Calculated properties

Crystal; Space group; Case; Functional; Remark; Magnetic moment per atom [μB/atom]; expt.
trigonal FeBaSeO₆; P312, trigonal; in the unit cell of BaFeTeO₆; PBE0; doubtful; 0.22; -
orthorhombic ZrHfFe₂Mn₂Si₄; C222, orthorhombic; -; WC; -; 0.78; -
cubic NbFePb₂O₆; Fm3̄m, cubic; -; DFT-PBEsol; "not the ground state; doubtful: two programs disagree under PBEsol"; 0.49; -
rhombohedral InVO₂; R3̄m, rhombohedral; -; DFT-r2SCAN; -; 0.46; -
tetragonal GaMnGe; P4/nmm, tetragonal; -; r²SCAN+SOC; -; 1.03; saturation moment per atom = 0.553 μB (Cu2Sb type)
cubic ZnMn₃C; Pm3̄m, cubic; (110) plane strained biaxially by +2.4%; BLYP; -; 1.43; unstrained ZnMn3C (cubic perovskite, Pm-3m): saturation moment per atom = 0.942 μB (ferromagnetic cubic phase, extrapolated from 231 K)
L12 Pt₃Fe; Pm3̄m, cubic; -; AM05; not the ground state; 1.08; Pt3Fe (disordered, Fm-3m): saturation moment per atom = 1 μB (disordered by plastic deformation, 24.9 at.% Fe)
tetragonal FeAgO₂; I4̄2d, tetragonal; -; DFT-HSE06; -; 0.00; -
hexagonal GdHAt₂; P6₃/mmc, hexagonal; in the unit cell of LuHAt₂; HSE06+D3(BJ); -; 1.75; -
trigonal Al₂Ir₃Fe; P3̄m1, trigonal; -; r²SCAN+rVV10; -; 0.74; -
hexagonal Cu₂Co₃La; P6/mmm, hexagonal; -; DFT-HSE06; -; 0.71; -
orthorhombic Au₃Ag₅V₂; Amm2, orthorhombic; -; DFT-HSE06; -; 0.58; -